At the r2SCAN level, rock-salt ZrC shows a density of states at the Fermi level of 0.134 states/eV per atom.